First-principles data

1. La2Zn4InSi3 (space group P-4m2): r²SCAN plasma energy 3.93 eV, r.m.s. Fermi speed 6.70 ×10⁵ m/s, ρ0 × λ 23.1 ×10⁻¹⁶ Ω m², plasma frequency along the direction where it is lowest 2.64 eV, maximum plasma frequency 4.44 eV, ρ × λ (best axis) 19.4 ×10⁻¹⁶ Ω m²
2. IrPdB (space group Fdd2): r²SCAN plasma energy 3.34 eV, r.m.s. Fermi speed 3.61 ×10⁵ m/s, ρ0 × λ 16.9 ×10⁻¹⁶ Ω m², plasma frequency along the direction where it is lowest 2.72 eV, maximum plasma frequency 3.67 eV, ρ × λ (best axis) 14.3 ×10⁻¹⁶ Ω m²
3. FeNiP (space group P4/nmm): r²SCAN plasma energy 1.84 eV, r.m.s. Fermi speed 2.23 ×10⁵ m/s, ρ0 × λ 35.3 ×10⁻¹⁶ Ω m², plasma frequency along the direction where it is lowest 1.79 eV, maximum plasma frequency 1.93 eV, ρ × λ (best axis) 35.1 ×10⁻¹⁶ Ω m²
4. Y6Cu5Ag (space group Cmmm): r²SCAN plasma energy 4.80 eV, r.m.s. Fermi speed 5.91 ×10⁵ m/s, ρ0 × λ 13.0 ×10⁻¹⁶ Ω m², plasma frequency along the direction where it is lowest 4.65 eV, maximum plasma frequency 4.90 eV, ρ × λ (best axis) 12.4 ×10⁻¹⁶ Ω m²